DFT results

vdW-DF2 predicts that a hexagonal Pt₃Sn(0001) slab (P6₃/mmc, No. 194) (9.2 Å film) (remark: doubtful: it includes the strain energy of another functional's geometry) has an E_surf of 0.51 J m⁻².
DFT-r2SCAN gives Se at a substitutional site in cubic carbon (C) (Fd3̄m, No. 227) (1 in 54) (remark: doubtful: the moment doesn't fit the electron count, so bands are partly filled on this k-mesh) a reflectance at 589 nm of 4.080 %, a real refractive index (589 nm) of 1.156, an imaginary part of the refractive index at 589 nm of 0.415, a real refractive index (193 nm) of 2.894 and an imaginary part of the refractive index at 193 nm of 0.386.
DFT (LDA) predicts that the (110) surface of HfAgZn (I4mm) (10.8 Å film) (remark: doubtful: it includes the strain energy of another functional's geometry) has an E_surf of 1.64 J m⁻².
DFT-HSE06 gives a (101̄0) thin film of Mg₃RhCu₂In₃ (about 13 Å thick (on the ordered crystal's own axes), with Ga for the outermost In) an E_vac − E_F of 3.78 eV.
DFT-r2SCAN predicts that a N-on-S substitution (site 1 of 3) in trigonal Pb₅SnS₃Se₃ (P3m1, No. 156) (1 in 9) (remark: doubtful) has a total spin moment m_s of the cell of 0.500 μB and a maximum site-projected spin moment of 0.069 μB.
rVV10 predicts that hexagonal Mn₃Al₁₀ (P6₃/mmc, No. 194) has an electronic density of states near the Fermi level (within about 0.4 eV) of 0.518 states/eV per atom, a spin polarization near the Fermi level of 8.59 % and a maximum site-projected spin moment of 0.762 μB.
SOGGA gives monoclinic Ca₃Al₂Ge₄ (C2/m, No. 12) (remark: doubtful: it includes the strain energy of another functional's geometry) a ΔE_f of -0.51 eV per atom.
DFT-PBEsol gives a monoclinic InAlPAs(010) slab (Cm, No. 8) (8.2 Å film) a calculated min. direct gap of 1.517 eV.